DFT results

When C14H14N4O6 in P-1 (+3% uniaxial strain along [100]) is calculated with r2SCAN+D3(BJ), the lowest optical phonon frequency at Γ (imaginary shown as negative) is 45.38 1/cm.